Calculated properties

Compound  Space group  Case  Theory  Remark  Result
HgZn2SeTe2  Pm  -  PET-OMAD-S (machine-learned potential)  -  formation energy from the elements -0.35 eV/atom
(101) Ta3W4 surface  No. 139  9.5 Å slab  DFT-PBEsol  -  density of states N(E) averaged over approximately E_F ± 0.2 eV 0.940 states/eV per atom
SrCa3Zn2  No. 99  -  HISS  -  density of states N(E) averaged over approximately E_F ± 0.2 eV 0.681 states/eV per atom
Pd4Ag3Te  No. 139  neutral Ag monovacancy (14-fold site), supercell size: 32 atoms, reference: pure elements  PET-OMat-S (machine-learned potential)  -  ΔE_f 0.99 eV
(101) LaCo2As2 surface  No. 139  7.5 Å slab  DFT-PBEsol  -  density of states N(E) averaged over approximately E_F ± 0.2 eV 0.738 states/eV per atom; largest local magnetic moment (spin contribution) 0.000 Bohr magnetons
IrO2  P42/mnm  Ca substituting for Ir, 1 in 8  BEEF-vdW  -  density of states N(E) averaged over approximately E_F ± 0.4 eV 0.580 states/eV per atom
Ag2PbGeS4  No. 40  neutral Ag-on-Ge antisite defect, supercell size: 32 atoms, reference: pure elements  DFT (LDA)  -  ΔE_f 2.89 eV
NiAg2CuIr3  No. 8  -  BLYP  doubtful: it includes the strain energy of another functional's geometry  alloy formation enthalpy from the Cm parent compounds NiAg2Cu4 and NiAg2Ir4 18.69 meV/atom